Calculated properties

[DFT-PBEsol] Mg3Y2Sc (P4/mmm), (110) surface, 10.4 Å film: density of states N(E) averaged over approximately EF ± 0.2 eV = 1.397 states/eV per atom